Calculated properties

According to optB88-vdW, the (0001) rhombohedral BiNb2S4 surface [R-3m, No. 166] has a workfunction of 6.10 eV.